r2SCAN predicts that an O-vacancy–2H complex near the Al2O3/In0.5Ga0.5As(001) interface, In0.5Ga0.5As cation-terminated (In0.5Ga0.5As side, 0.1 Å from interface 1, i.e. the upper (001) face of In0.5Ga0.5As with cation termination meeting Al2O3) (remark: one site in one model; shallow levels aren't counted) has a q(EF = E_VBM), In0.5Ga0.5As of 2 e and a charge state with the lowest formation energy for EF at the CBM of In0.5Ga0.5As of 0.00 e.
PBE0-D3(BJ)/SMD//B3LYP-D4 gives the Al-O bond-breaking reaction in wet etching of Al silicate by aqueous H3PO4 (cluster model Al(OH)2(H2O)-OSi(OH)3) (3 additional explicit water molecules, 1 M etchant, pathway in which the metal first binds the incoming group) (remark: this method missed its lab check; includes the metal's uptake of water; the metal may hold too few waters; forms with a further bridge, which can be much lower, were left out) a free energy of intermediate 3 with respect to the isolated reactants at 25 °C (bond not yet cleaved, metal bearing a new group other than water) of -31.3 kJ mol⁻¹ and a Gibbs energy ΔG of the post-reactive complex relative to the reactants at infinite separation (25 °C) of -31.2 kJ mol⁻¹.
DD-r²SCAN gives interstitial O (O_i) in wurtzite aluminium nitride (P63mc, No. 186) (total magnetic moment 0 μB for q = 0 and 1 μB for q = -1) (remark: one charge is never the lowest (negative U); such values missed their lab check) a vertical optical transition energy for electron ionization at q = -1 of 5.15 eV and a vertical emission energy for radiative hole capture at charge state -1 of 1.50 eV.
r²SCAN+rVV10 gives the etch step (*Cl)2(*O)2(*OH)3YCl → the surface without it + YCl3(g) (YCl3 leaving; once the site has reacted with 3 HCl) on bare bixbyite Y2O3(111) (1.94 nm² cell) a zero-point energy change of reaction, to the separated products of -0.07 eV.
PBEsol ΔSCF on r²SCAN+rVV10 geometries predicts that a C atom (in C5CrO5; bonded to O and Cr; C-O 1.15 Å, C-Cr 1.89 Å; one of 4 alike) of the adsorbed product of the step Cr(CO)6 → Cr(CO)5* + CO on α-cristobalite SiO2(101) with 4.9 single silanols per nm² (coverage 0.61 per nm²) (remark: not checked against measurements; the product may have lower forms; less sure, as electrons probably drifted into a level that the hole pulls down) has a change in carbon 1s binding energy from that of carbon bonded to oxygen and chromium in Cr(CO)6 vapor of -1.22 eV.
RPBE//rev-vdW-DF2 gives the reaction TiCp2* → Ti(Cp)* + (Cp)* on Si/Ti-terminated C54-TiSi2(131) (axes a < b < c) (remark: an adsorbate's ring lies on the surface, and has nearly left its metal) an activation energy from the adsorbed reactant of 0.60 eV.
PBEsol (partly with r²SCAN force constants) + T-matrix and Boltzmann transport predicts that Mn on Zn's site in wurtzite ZnO (P63mc) (neutral, 5 unpaired electrons, 1e20 defects/cm³) (remark: the same calculation in r2SCAN missed its lab check; leaves out scattering by the defect's spin or reorientation) has a mode-averaged phonon-defect scattering rate at ν = 1.5 THz of 0.81 ns⁻¹, a mode-averaged phonon-defect scattering rate at ν = 2 THz of 3.4 ns⁻¹, a mode-averaged phonon-defect scattering rate at ν = 3 THz of 19 ns⁻¹ and a mode-averaged phonon-defect scattering rate at ν = 4 THz of 16 ns⁻¹.
LAK on r²SCAN geometries predicts that an O atom (bonded to 1 Ga and 2 Zn; 3.74 Å from the defect) at an O vacancy holding one H (charge +1; as H on metal; the missing O was bonded to 1 Ga and 2 Zn; nearest metals Zn at 1.6 Å, Zn at 1.9 Å, Ga at 2.8 Å, Ga at 3.2 Å and Ga at 3.4 Å) in amorphous GaZnO_x (Ga/Zn = 1/1) (remark: such values missed their lab check; a learned potential made the glass; includes a lasting rearrangement of the glass) has a C_Q(¹⁷O) of 3.96 MHz.
rev-vdW-DF2//r²SCAN+rVV10 predicts that the reaction O-H* + SiI4 → O-SiI3* + HI (first ligand exchange) on hydroxylated α-Al2O3(0001) slab carrying 15.3 bridging OH groups per square nanometre (1.37 nm² surface cell) (remark: not checked against measurements) has a reactant adsorption energy (negative if bound) of -0.60 eV, a net energy change from isolated reactants to isolated products of -0.33 eV, a final-state energy with the by-product desorbed, referenced to the isolated reactants (best site found) of -0.60 eV, a relative energy of the adsorbed product state before desorption (separated reactants = 0) of -0.76 eV and an energy required to desorb the gaseous product of 0.43 eV.
HSE06 predicts that Cl on C's site next to Sc on Si's site in 4H-SiC (P63mc) (in its lowest form at each charge) (remark: not checked against measurements) has a trace of the relaxation volume tensor for q = +2, EF at the VBM of 18.3 Å^3, a defect relaxation volume in charge state +2 at EF = E_CBM of 19.0 Å^3, a biaxial strain coefficient of the formation energy ((001) plane, tensile strain positive) in charge state +2, Fermi energy at the valence-band maximum of -712 meV/% and a first derivative of the defect formation energy with respect to tensile strain, [100] uniaxial stress, q = +2, Fermi level pinned at the top of the valence band of -282 meV/%.
rev-vdW-DF2 gives the dissociation of adsorbed Hf(NH)Cl2 into adsorbed HfNCl2 and H on the Hf/N-terminated HfN(100) surface (remark: the barrier may be too low, as DFT didn't follow the whole path) a length of the breaking N-H bond in the transition state of 1.38 Å, a ν_imag of the transition state (magnitude, slab frozen) of 1301 cm⁻¹, a net Bader charge on the adsorbate in the activated complex of -1.16 e and a ZPE correction to Ea,fwd of -0.12 eV.
r²SCAN+rVV10 gives a C atom (in a molecule with no bond to the surface; bonded to N and 3 C) of intact adsorbed Ta(NtBu)(NEt2)3 on NH2- and NH-covered beta-phase Si3N4(0001) (6.0 and 6.0 per nm², respectively) (θ = 0.67 nm⁻²) a carbon–nitrogen bond length of 1.44 Å, a shortest C–C bond of 1.53 Å, a largest bonded C–C distance of 1.54 Å and a z − z(top heavy atom of the adsorbate-free surface) of 3.7 Å.